Computed values

According to RPA@r2SCAN, gold [R3̄m, no. 166] has an E − E_fcc of 14.78 meV atom⁻¹.